Simulation summary

tetragonal TaRuNiAl (space group P4mm, No. 99) by PET-OMat-S (machine-learned potential) → volume per atom 14 Å³/atom
monoclinic Sn₂Ge₂SSe₃ (space group Pm, No. 6) by DFT (LDA) → theoretical minimum vertical band gap 0.819 eV
orthorhombic MnFePd₃Ni₃ (space group Pmmm, No. 47), +2.4% uniaxial strain along [010], other dimensions held by DFT-r2SCAN → average nearest-neighbor distance ⟨dNN⟩ 2.566 angstrom, min. Mn–1NN distance 2.656 angstrom, largest Mn–ligand distance in the first coordination shell 2.785 angstrom
L21 AuCuZn₂, +2% uniaxial strain along [111] by DFT-PBE → density of states within about 0.2 eV of the Fermi energy 0.247 states/eV per atom, ⟨vF⟩ 13.50 10⁵ m/s